Calculated properties

We ran r2SCAN on a pair made of H at an interstitial site and an In atom occupying a Hf lattice site in monoclinic hafnium dioxide (lowest-energy configuration for each charge state) (remark: the pair may not be bound; not checked against measurements) and found that its P_min (q = -2, E_F at VBM), lowest principal value of the elastic dipole tensor P_ij (P > 0 for expansion) is 2.8 eV, its middle principal elastic dipole moment at charge -2, Fermi level at VBM (sign convention: positive expands the crystal) is 8.4 eV and its maximum eigenvalue of the elastic dipole tensor P_ij for q = -2 and E_F = E_VBM (positive = expansive) is 18.2 eV.